Crystal; System; Method; Remark; Formation energy of the inserted nitrogen atom relative to N₂ at 0 K, uncorrected [eV]
wurtzite-type Al₀.₆₇Sc₀.₃₃N(0001) capacitor with Ti-terminated TiN(111) electrodes at zero bias; 8 cation planes thick, ordered alloy with zigzag chains of the rarer cation, rock-salt TiN strained to fit the film, abrupt single-domain model, polarized from bottom to top, with one added N atom in the layer of cation plane 2 from the bottom, one per 55 Å², neutral cell; PBEsol on r2SCAN+rVV10 geometries; "not checked against measurements; the electrode is strained by up to 5.6%"; 1.45